compound; system; functional; remark; result
gaseous AsOBr3; name: tribromooxoarsenic; ωB97X-D3(BJ); -; "As-O distance 1.601 Å; As-Br distance (center to ligand) 2.274 Å; smallest Br-As-Br angle 103 degrees; largest Br-As-Br angle 104 degrees; Br-As-O angle 115 degrees"
first transition state in the aqueous cleavage of the As-O bond of As(OH)2-OAs(OH)2 (a cluster model of the native oxide of a III-V compound of As) by F⁻; "3 further explicit waters, etchant at 1 mol/L, associative path; at this point: As-F forms"; B3LYP-D4/C-PCM; the vibrations don't confirm a saddle; "As-O distance (bond to the leaving group) 1.860 Å; As-F distance (forming bond) 2.482 Å; angle between the forming bond and the bond to the leaving group 168 degrees"